DFT results

Q: What does LAK on r²SCAN geometries give for CdTe (F-43m) with Cl replacing 3.12% of the Te atoms (4.5×10²⁰ cm⁻³) (periodic array of neutral dopants, at the undoped r2SCAN+rVV10 lattice, no spin-orbit coupling) (remark: the same calculation in HSE06 missed its lab check; the sampled k-points may miss some valleys)?
A: The optical effective mass of the conduction electrons is 0.392 m0 and the unscreened plasma frequency is 1.26 eV.

Q: What does LAK on r²SCAN geometries give for cubic SrTiO3 (Pm-3m) with a 3.7% W fraction on the Ti sublattice (6.2×10²⁰ cm⁻³) (periodic array of neutral dopants, at the undoped r2SCAN lattice, no spin-orbit coupling) (remark: the same calculation in HSE06 missed its lab check; the mass is rough, as the band is strongly mixed)?
A: The optical effective mass of the conduction electrons is 0.753 m0 and the unscreened plasma frequency is 1.51 eV.